DFT results

1. Co$_{3}$Ni$_{2}$Pd (C2/m): r2SCAN μ_Pd 0.28 μ_B
2. τ-Hf$_{2}$Co$_{21}$B$_{6}$: r2SCAN μ_Hf -0.20 μ_B, μ_B -0.09 μ_B
3. PdPt$_{7}$Cu$_{4}$ (P$\bar{3}$m1): r2SCAN μ_Pd 0.33 μ_B
4. La$_{2}$Sc$_{2}$Ge$_{2}$O (I4/mmm): r2SCAN μ_La 0.19 μ_B, μ_Sc 0.09 μ_B, μ_Ge -0.03 μ_B
5. CrFe2Ni2 (P-1): r2SCAN μ_Cr -2.77 μ_B
6. LaCu (Cmcm): r2SCAN μ_La 0.05 μ_B
7. Cm2CCl2 (P-3m1): r²SCAN+rVV10 site-projected magnetic moment of curium 6.59 μ_B, μ_C -0.23 μ_B
8. TlBaFe$_{2}$Cl$_{8}$ (C2/m): r²SCAN+U+rVV10 μ_Fe 3.71 μ_B
9. MnFe$_{5}$(PO$_{4}$)$_{6}$ (P1): r²SCAN+U μ_Mn -3.27 μ_B
10. Rb$_{4}$NaF$_{6}$ (R$\bar{3}$c): r2SCAN μ_F 0.17 μ_B
11. NaTl$_{2}$V$_{3}$F$_{12}$ (R$\bar{3}$m): r²SCAN+U μ_V 1.52 μ_B
12. Ag$_{2}$VF$_{8}$ (C2/m): r²SCAN+rVV10 μ_Ag 0.31 μ_B
13. NiRh$_{2}$Pd$_{2}$ (P$\bar{3}$m1): r2SCAN μ_Ni 1.12 μ_B, μ_Rh 0.88 μ_B, μ_Pd 0.34 μ_B
14. Ti3Zn2N (P4132): r2SCAN μ_Ti 0.46 μ_B, μ_N -0.06 μ_B
15. AcNiF$_{6}$ (C2/m): r²SCAN+U μ_Ni 0.90 μ_B
16. KSn$_{2}$VCl$_{8}$ (P$\bar{1}$): r²SCAN+U+rVV10 μ_V 1.74 μ_B
17. PaPuV2O8 (P1): r2SCAN μ_Pa 0.11 μ_B, μ_Pu 3.77 μ_B
18. Mg$_{16}$MoAl$_{12}$ (R3m): r2SCAN μ_Mo 0.58 μ_B
19. Pu$_{2}$Ti$_{2}$O$_{5}$Se$_{2}$ (I4/mmm): r2SCAN μ_Pu 4.35 μ_B, μ_Ti 0.13 μ_B, μ_Se -0.08 μ_B
20. Pd2Pt (P-3m1): r2SCAN μ_Pd 0.43 μ_B, μ_Pt 0.38 μ_B
21. EuPt$_{4}$In (F$\bar{4}$3m): r2SCAN μ_Eu 6.67 μ_B, μ_Pt -0.04 μ_B
22. Sc$_{4}$AuSnC$_{2}$ (P$\bar{6}$m2): r2SCAN μ_Au 0.03 μ_B
23. CeAcPa$_{2}$O$_{8}$ (I$\bar{4}$m2): r2SCAN μ_Ce 0.82 μ_B
24. CuMgCoF$_{6}$ (C2/c): r²SCAN+U μ_Cu -0.79 μ_B, μ_Co 2.60 μ_B
25. monoclinic Rb3Mg2US6 (C2/m): r²SCAN+rVV10 μ_U 1.21 μ_B
26. ZnGa$_{2}$VO$_{6}$ (C2/c): r²SCAN+U μ_V 0.75 μ_B
27. Sr$_{2}$NiAgN (P4/mmm): r2SCAN μ_Ni 0.39 μ_B, μ_N 0.14 μ_B
28. BaMn$_{2}$O(PO$_{4}$)$_{2}$ (C2): r²SCAN+U μ_Mn 3.26 μ_B
29. ScHf$_{2}$Ga$_{2}$ (P4/mbm): r2SCAN μ_Sc 0.27 μ_B, μ_Hf 0.15 μ_B
30. GdUIr$_{2}$ (P2$_{1}$/m): r2SCAN μ_Gd 7.09 μ_B, μ_U 1.64 μ_B
31. CuFe$_{2}$O$_{4}$ (copper(II) ferrite) (P4$_{1}$22): r²SCAN+U μ_Cu 0.68 μ_B
32. MoMnFe$_{4}$ (F$\bar{4}$3m): r2SCAN μ_Mo -1.08 μ_B, μ_Mn 3.65 μ_B, μ_Fe 2.55 μ_B